Computed values

pristine Mo(110), N atom (in C6H16NSi; bonded to 2 C and Si) of reacted SiH3(NiPr2) (split into C6H16NSi (on Mo) and H (on Mo)), areal coverage of 0.89 per square nanometer | PBEsol ΔSCF on r2SCAN+rVV10 geometries (remark: its lab check passed, but had no case like this; other products may be lower) | core-level N 1s binding energy (from the Fermi level, calibrated to one measured line): 398.12 eV
bare AlN(10-10), surface N atom (bonded to H and 3 Al; level with the adsorbate-free surface's top heavy atom) beside reacted EtSH (split into C2H5S (on Al) and H (on N)), coverage 1.08 per nm² | HSE06 ΔSCF on r2SCAN+rVV10 geometries (remark: its lab check passed, but had no case like this; other products may be lower) | core-level N 1s binding energy (from the vacuum level of the adsorbate-free surface, calibrated to one measured line): 402.37 eV | core-level N 1s binding-energy shift (relative to the substrate's own line): 1.25 eV
OH-terminated α-cristobalite SiO2(101) bearing 4.9 single Si–OH groups per square nanometer, N atom (in C2H8NSi; bonded to 2 C and Si; accepting an H bond from O) of the adsorbed product of the step O-SiH(NMe2)2* → O-SiH2(NMe2)* + MeN=CH2 (earlier: SiH(NMe2)3 binds at O-H and loses NMe2 as HNMe2), areal coverage of 0.61 per square nanometer | PBEsol ΔSCF on r2SCAN+rVV10 geometries (remark: its lab check passed, but had no case like this; the product may have lower forms) | core-level N 1s binding energy (from the vacuum level of the adsorbate-free surface, calibrated to one measured line): 404.96 eV
bare (0001) surface of α-Al2O3, N atom (bonded to 2 C and Hf, and to Al of the surface; one of 3 alike) of intact adsorbed Hf(NEtMe)4, areal coverage of 0.73 per square nanometer | PBEsol ΔSCF on r2SCAN+rVV10 geometries (remark: its lab check passed, but had no case like this) | core-level N 1s binding energy (from the vacuum level of the adsorbate-free surface, calibrated to one measured line): 403.62 eV
Al2O3 on Si3N4 (both amorphous), mean line of the regular N atoms inside the amorphous Si3N4 in a stack | HSE06 ΔSCF (remark: one small model of the interface) | core-level N 1s binding energy (from the valence band maximum of amorphous Si3N4, calibrated to one measured line): 395.98 eV
bare Cu(111), N atom (bonded to 2 H and N, and to Cu of the surface; one of 2 alike) of intact adsorbed N2H4, coverage 1.14 per nm² | r2SCAN ΔSCF on r2SCAN+rVV10 geometries | core-level N 1s binding energy (from the Fermi level, calibrated to one measured line): 400.97 eV
amorphous HfO2 with 6.7 OH groups/nm², N atom (bonded to 3 C, and to Hf of the surface) of intact adsorbed NEt3, areal coverage of 0.84 per square nanometer | PBEsol ΔSCF on r2SCAN+rVV10 geometries (remark: its lab check passed, but had no case like this; one small patch, and a learned potential made the glass) | core-level N 1s binding energy (from the vacuum level of the adsorbate-free surface, calibrated to one measured line): 403.98 eV
β-Si3N4(0001) with 6.0 NH2 and 6.0 NH per nm², surface N atom (bonded to H and Si, and to Si of the adsorbate; level with the adsorbate-free surface's top heavy atom) beside the adsorbed product of the step N-H* + N-SiCl3* → (N)2SiCl2* + HCl (earlier: SiCl4 binds at N-H and loses Cl as HCl), coverage 0.67 per nm² | r2SCAN ΔSCF on r2SCAN+rVV10 geometries (remark: its lab check passed, but had no case like this; the product may have lower forms) | core-level N 1s binding energy (from the vacuum level of the adsorbate-free surface, calibrated to one measured line): 401.91 eV | core-level N 1s binding-energy shift (relative to the substrate's own line): 1.49 eV | initial-state part of the N 1s shift (relative to the substrate's own line): 0.88 eV | final-state (screening) part of the N 1s shift (relative to the substrate's own line): 0.61 eV
clean (100) surface of TiN, surface N atom (bonded to 5 Ti; level with the surface's top heavy atom; one of 13 alike) | RPBE ΔSCF on r2SCAN+rVV10 geometries (remark: its lab check passed, but had no case like this) | core-level N 1s binding energy (from the Fermi level, calibrated to one measured line): 396.82 eV | core-level N 1s binding-energy shift (relative to the substrate's own line): -0.39 eV
Ru(0001) fully covered with fcc-site H, N atom (in C8H25N4Ti, which has no bond to the surface; bonded to H, 2 C and Ti) of reacted Ti(NMe2)4 (turned into C8H25N4Ti (with H from the slab, with no bond to the surface)), areal coverage of 0.99 per square nanometer | RPBE ΔSCF on r2SCAN+rVV10 geometries (remark: its lab check passed, but had no case like this; other products may be lower; the hole is probably overscreened in this small cell; a charge-transfer final state, so the main line may lie higher) | core-level N 1s binding energy (from the Fermi level, calibrated to one measured line): 400.80 eV
bare NiAl(110), N atom (bonded to 2 C and Al) of intact adsorbed Al(NMe2)3, coverage 1.08 per nm² | r2SCAN ΔSCF on r2SCAN+rVV10 geometries (remark: its lab check passed, but had no case like this; the hole is probably overscreened in this small cell) | core-level N 1s binding energy (from the Fermi level, calibrated to one measured line): 397.56 eV
(2×1)-reconstructed Si(100) surface with one Si–NH2 and one Si–H per dimer, all Si–NH2 on the same side of the row, surface N atom (bonded to 2 H and Si, and to Mo of the adsorbate; 0.1 Å above the adsorbate-free surface's top heavy atom; one of 2 alike) beside reacted MoO2Cl2 (split into Cl2MoO (on N) and O (on Si)), areal coverage of 0.85 per square nanometer | HSE06 ΔSCF on r2SCAN+rVV10 geometries (remark: its lab check passed, but had no case like this; other products may be lower) | core-level N 1s binding energy (from the vacuum level of the adsorbate-free surface, calibrated to one measured line): 403.03 eV
amorphous Al2O3 layer between (001)-oriented TiN electrodes with an additional 5.2 oxygen atoms per square nanometre, added N atom (bonded to 1 N at 1.35 Å, 1 Al at 1.88 Å and 2 Ti at 1.96 to 2.05 Å; 1.0 Å outside the electrode's outer plane) at interstitial N (1.0 Å outside the electrode's outer plane) in a stack | r2SCAN ΔSCF (remark: atoms' shifts narrowly missed their lab check; one small model of the interface; the stack has a lower, rebuilt form; includes a wider rearrangement of the stack; atoms move off their sites) | core-level N 1s binding energy (from the Fermi level, calibrated to one measured line): 397.50 eV | core-level N 1s binding-energy shift (relative to the mean line inside the electrode without the defect): 0.21 eV
clean (10-10) surface of GaN, surface N atom (bonded to H and 3 Ga; level with the adsorbate-free surface's top heavy atom) beside reacted HF (split into F (on Ga) and H (on N)), areal coverage of 1.01 per square nanometer | PBEsol ΔSCF on r2SCAN+rVV10 geometries (remark: its lab check passed, but had no case like this; other products may be lower) | core-level N 1s binding energy (from the vacuum level of the adsorbate-free surface, calibrated to one measured line): 402.90 eV | core-level N 1s binding-energy shift (relative to the substrate's own line): 0.82 eV
bare (010) surface of NiSi (space group Pnma, b < a and b < c), N atom (bonded to 2 H and N, and to Si of the surface) of intact adsorbed N2H4, areal coverage of 0.89 per square nanometer | RPBE ΔSCF on r2SCAN+rVV10 geometries (remark: its lab check passed, but had no case like this; the thin slab distorts; the surface is metastable, as it has a lower form; at best metastable, as a reacted form is lower) | core-level N 1s binding energy (from the Fermi level, calibrated to one measured line): 401.47 eV
nitrided SiO2 film on the Si(001) substrate, N atom (bonded to 2 Si at 1.62 to 1.63 Å with an angle of 130°; 0.0 Å from the defect's centre; 1.8 Å into the amorphous SiO2 from the interface) at an N dangling bond (backed by two Si) (charge -1; 1.8 Å into the amorphous SiO2 from the interface) in a stack | HSE06 ΔSCF (remark: atoms' shifts narrowly missed their lab check; one small model of the interface) | core-level N 1s binding energy (from the valence band maximum of Si, calibrated to one measured line): 394.34 eV
amorphous InGaZnO4 with 6.9 OH groups/nm², N atom (bonded to 2 C and Hf, and to Ga of the surface) of intact adsorbed HfCp(NMe2)3, areal coverage of 0.86 per square nanometer | PBEsol ΔSCF on r2SCAN+rVV10 geometries (remark: its lab check passed, but had no case like this; one small patch, and a learned potential made the glass; the surface is metastable, as it has a lower form) | core-level N 1s binding energy (from the vacuum level of the adsorbate-free surface, calibrated to one measured line): 403.40 eV
pristine CoSi2(111) terminated by a complete Si–Co–Si triple layer, N atom (bonded to 2 C, and to Si of the surface) of intact adsorbed pyridine, areal coverage of 0.91 per square nanometer | PBEsol ΔSCF on r2SCAN+rVV10 geometries (remark: its lab check passed, but had no case like this) | core-level N 1s binding energy (from the Fermi level, calibrated to one measured line): 399.78 eV
hydroxylated anatase TiO2(001), with 4.7 terminal OH per nm², N atom (in C8H25HfN4; bonded to 2 C and Hf; one of 2 alike) of reacted Hf(NMe2)4 (turned into C8H25HfN4 (with H from the slab, on O and Ti)), coverage 0.78 per nm² | HSE06 ΔSCF on r2SCAN+rVV10 geometries (remark: its lab check passed, but had no case like this; the real surface's full reconstruction is left out; other products may be lower) | core-level N 1s binding energy (from the vacuum level of the adsorbate-free surface, calibrated to one measured line): 403.01 eV
gaseous aminotrimethylsilane (SiMe3(NH2)), N atom (bonded to 2 H and Si), free molecule | RPBE ΔSCF on r2SCAN+rVV10 geometries | core-level N 1s binding energy (from the vacuum level, calibrated to one measured line): 404.01 eV | core-level N 1s binding-energy shift (relative to N bonded to 3 H in gaseous NH3): -1.51 eV
HfO2 on In2O3 (both amorphous), added N atom (bonded to 1 H at 1.02 Å, 2 In at 2.07 to 2.10 Å and 1 Hf at 2.25 Å; 0.7 Å into the amorphous In2O3 from the interface) at an O vacancy with added NH (charge 0; 1.0 Å into the amorphous In2O3 from the interface) in a stack | PBEsol ΔSCF on HSE06 geometries (remark: atoms' shifts narrowly missed their lab check; one small model of the interface) | core-level N 1s binding energy (from the valence band maximum of amorphous In2O3, calibrated to one measured line): 395.36 eV
gaseous 1,1-dimethylhydrazine (Me2NNH2), N atom (bonded to 2 H and N), free molecule | RPBE ΔSCF on r2SCAN+rVV10 geometries | core-level N 1s binding energy (from the vacuum level, calibrated to one measured line): 405.46 eV | core-level N 1s binding-energy shift (relative to N bonded to 3 H in gaseous NH3): -0.06 eV
clean (110) surface of InP, N atom (in C2H6N; bonded to 2 C, and to In of the surface) of the adsorbed product of the step Hf(NMe2)4 → Hf(NMe2)3* + NMe2*, areal coverage of 0.68 per square nanometer | HSE06 ΔSCF on r2SCAN+rVV10 geometries (remark: its lab check passed, but had no case like this; the product may have lower forms) | core-level N 1s binding energy (from the vacuum level of the adsorbate-free surface, calibrated to one measured line): 401.79 eV
4H-SiC slab with SiO2-covered polar surfaces, added N atom (bonded to 1 C at 1.28 Å and 1 Si at 1.67 Å with an angle of 126°; 4.2 Å into the 4H-SiC from the interface at the Si face (0001) of 4H-SiC) at a C vacancy with 3 N in place of 3 Si beside it (charge -3; 3.8 Å into the 4H-SiC from the interface at the Si face (0001) of 4H-SiC) in a stack | r2SCAN ΔSCF on HSE06 geometries (remark: atoms' shifts narrowly missed their lab check; one small model of the interface; includes a wider rearrangement of the stack; atoms move off their sites) | core-level N 1s binding energy (from the valence band maximum of 4H-SiC, calibrated to one measured line): 394.19 eV
OH-terminated m-ZrO2(-111) (4.5 bridging OH nm⁻²), N atom (in C9H24HfN3; bonded to 2 C and Hf, and to Zr of the surface; one of 2 alike) of the adsorbed product of the step O-H* + Hf(NEtMe)4 → O-Hf(NEtMe)3* + HNEtMe, areal coverage of 0.75 per square nanometer | HSE06 ΔSCF on r2SCAN+rVV10 geometries (remark: its lab check passed, but had no case like this; the product may have lower forms) | core-level N 1s binding energy (from the vacuum level of the adsorbate-free surface, calibrated to one measured line): 402.61 eV
gaseous ethylenediamine, N atom (bonded to 2 H and C; N-C 1.46 Å), free molecule | r2SCAN ΔSCF on r2SCAN+rVV10 geometries | core-level N 1s binding energy (from the vacuum level, calibrated to one measured line): 404.51 eV | core-level N 1s binding-energy shift (relative to N bonded to 3 H in gaseous NH3): -1.01 eV | initial-state part of the N 1s shift (relative to N bonded to 3 H in gaseous NH3): -0.28 eV | final-state (screening) part of the N 1s shift (relative to N bonded to 3 H in gaseous NH3): -0.73 eV
(0001)-oriented wurtzite-phase ZnO, surface-hydroxylated to 5.6 bridging OH groups/nm², N atom (bonded to 2 H and C, and to Zn of the surface; donating 2 H bonds to O) of intact adsorbed aniline, areal coverage of 0.92 per square nanometer | PBEsol ΔSCF on r2SCAN+rVV10 geometries (remark: the slab has an unscreened polarization field; the slab's own field lowers the top's lines by roughly 0.2 eV against the substrate's; a bond of the surface opens) | core-level N 1s binding energy (from the vacuum level of the adsorbate-free surface, calibrated to one measured line): 403.09 eV
gaseous tris(diethylamido)gallium (Ga(NEt2)3), N atom (bonded to 2 C and Ga; one of 3 alike), free molecule | PBEsol ΔSCF on r2SCAN+rVV10 geometries (remark: its lab check passed, but lacked some of these elements) | core-level N 1s binding energy (from the vacuum level, calibrated to one measured line): 403.29 eV | core-level N 1s binding-energy shift (relative to N bonded to 3 H in gaseous NH3): -2.23 eV